Calculated properties

Formula & Symmetry & Method & Remark & Formation enthalpy [eV atom⁻¹] \\
\hline
Rb$_3$ClBr$_2$ & P-3m1, #164 & vdW-DF3-opt2 & - & -2.0 \\
hafnium tantalum arsenide (Hf$_3$TaAs) & Pm-3m, #221 & MACE-MPA-0 (machine-learned potential) & - & 0.4 \\
HfIrCoAl & F-43m & RPA@PBEsol & doubtful: it includes the strain energy of another functional's geometry & -0.8 \\
GdTeCl & P4/nmm, #129 & SevenNet-l3i5 (machine-learned potential) & - & -1.8 \\
Y3ScCu4Si4 & C2/m & DFT (PBEsol) & - & -0.7 \\
SrSiSO$_6$ & P312, #149 & PBEsol+D3(BJ) & - & -2.3 \\
erbium indium oxide (Er$_3$InO) & Pm-3m, #221 & DFT (PBEsol) & - & -1.6 \\
intermetallic TiCuAg & P6$_3$/mmc, #194 & DFT (PBEsol) & - & 0.0 \\
intermetallic Ag$_3$PdAl$_3$ & I4mm, #107 & DFT (r2SCAN) & - & -0.2 \\
BaSb & P-6m2 & PET-OMAD-S (machine-learned potential) & - & -1.0 \\
Au$_2$N$_2$C$_2$SO & Pm, #6 & optPBE-vdW & - & 0.0 \\
rubidium potassium hydride (RbKH$_2$) & R3m, #160 & AM05 & doubtful: it includes the strain energy of another functional's geometry & -0.1 \\